{"compound": "AgAuBr₂Cl₂", "space_group": "P1̄, no. 2", "method": "rVV10", "bulk modulus B0 [GPa]": 23}
{"compound": "AgZr₆Al", "space_group": "P4/mmm, no. 123", "method": "PET-OMat-S (machine-learned potential)", "bulk modulus B0 [GPa]": 90}
{"compound": "NaLi₂AsBr₆", "space_group": "R3̄, no. 148", "method": "PBEsol", "bulk modulus B0 [GPa]": 15}
{"compound": "K₃ClI₂", "space_group": "P3̄m1, no. 164", "method": "PBEsol", "bulk modulus B0 [GPa]": 14}
{"compound": "Sc4GeO8", "space_group": "C2/m", "method": "MACE-MPA-0+D3(BJ) (machine-learned potential)", "bulk modulus B0 [GPa]": 118}
{"compound": "V₂Al", "space_group": "I4/mmm, no. 139", "method": "PBEsol", "bulk modulus B0 [GPa]": 159}
{"compound": "CaHfIrAl", "space_group": "F4̄3m, no. 216", "method": "PET-MAD-S 1.6 (machine-learned potential)", "bulk modulus B0 [GPa]": 115}
{"compound": "TaRhPtPd", "space_group": "I-4m2", "method": "PBEsol", "bulk modulus B0 [GPa]": 274}
{"compound": "Mg₂PtAg", "space_group": "Cmmm, no. 65", "method": "PET-MAD-S 1.6 (machine-learned potential)", "bulk modulus B0 [GPa]": 93}
{"compound": "HfTiCN", "space_group": "Pmn21", "method": "PET-MAD-S 1.6 (machine-learned potential)", "bulk modulus B0 [GPa]": 222}
{"compound": "Ti2PtAl3", "space_group": "R-3m", "method": "PBEsol", "bulk modulus B0 [GPa]": 148}
{"compound": "CdZn5S4Se2", "space_group": "P3m1", "method": "PBEsol", "bulk modulus B0 [GPa]": 69}